DFT results

When orthorhombic BaAg$_2$BiF$_8$ in Pmn2$_1$ is calculated with DFT-r2SCAN, the DOS(E$_F$) (with SOC) is 0.59 per eV per atom. We ran DFT-r2SCAN on monoclinic Mg$_5$In$_5$Sn$_2$ in C2/m and found that its DOS(E$_F$) (with SOC) is 0.37 per eV per atom. When tetragonal TiTa$_2$Cr in P4/mmm is calculated with DFT-r2SCAN, the DOS(E$_F$) (with SOC) is 1.26 per eV per atom and the atomization energy per atom with SOC is 5.70 eV atom⁻¹. When HfZr2Ga9 in P4/mmm is calculated with DFT-r2SCAN, the DOS(E$_F$) (with SOC) is 0.37 per eV per atom. We ran DFT-r2SCAN on hexagonal ordered Hf$_{0.9375}$Zr$_{0.0625}$ in P$\bar{6}$m2 and found that its DOS(E$_F$) (with SOC) is 0.65 per eV per atom and its atomization energy per atom with SOC is 5.99 eV atom⁻¹. We ran r2SCAN+rVV10 on trigonal RbKHg$_2$As$_2$ in P$\bar{3}$m1 and found that its DOS(E$_F$) (with SOC) is 0.016 per eV per atom. When Ba3Sn2Ge4 in C2/m is calculated with DFT-r2SCAN, the DOS(E$_F$) (with SOC) is 0.06 per eV per atom. We ran r2SCAN+rVV10 on tetragonal La$_4$SbSe$_3$ in I4/mmm and found that its DOS(E$_F$) (with SOC) is 0.53 per eV per atom. We ran r2SCAN+rVV10 on orthorhombic SmYbSe$_3$ in Cmcm and found that its DOS(E$_F$) (with SOC) is 0.49 per eV per atom. We ran DFT-r2SCAN on orthorhombic PaFeH$_5$ in Immm and found that its DOS(E$_F$) (with SOC) is 0.40 per eV per atom. We ran DFT-r2SCAN on orthorhombic Y$_4$InSnO in Cmcm and found that its DOS(E$_F$) (with SOC) is 0.61 per eV per atom. We ran DFT-r2SCAN on BaAgAuIn in R3m and found that its DOS(E$_F$) (with SOC) is 0.52 per eV per atom. When TaV2P in Cmcm is calculated with DFT-r2SCAN, the DOS(E$_F$) (with SOC) is 0.49 per eV per atom and the atomization energy per atom with SOC is 5.81 eV atom⁻¹. We ran DFT-r2SCAN on Ta2Ni9Ag in P4/mmm and found that its DOS(E$_F$) (with SOC) is 0.26 per eV per atom. When Ac2BiHO in I-4m2, No. 119 is calculated with DFT-r2SCAN, the DOS(E$_F$) (with SOC) is 0.07 per eV per atom. When orthorhombic CaLa$_4$Sb$_5$ in Immm is calculated with r2SCAN+rVV10, the DOS(E$_F$) (with SOC) is 0.39 per eV per atom.